Calculated properties

Task: estimate the HSE06+SOC result for positive charge carriers (holes) in WZnN₂ (space group No. 186).
Answer: highest power factor over relaxation time (with a coefficient of at least 100 microvolt per K, 600 K) 8.0 ×10¹⁰ W/(m K² s)

Task: estimate the HSE06+SOC result for positive charge carriers (holes) in RuBr₃ (space group No. 59).
Answer: highest power factor over relaxation time (300 K) 13 ×10¹⁰ W/(m K² s), highest power factor over relaxation time (600 K) 20 ×10¹⁰ W/(m K² s) and highest power factor over relaxation time (900 K) 23 ×10¹⁰ W/(m K² s)